Computed values

formula	symmetry	system	method	magnetic moment per atom [μB per atom]
Cr2Rh3Zn	P4/mmm	(110) surface, 6.3 Å film	GGA-PBEsol	0.80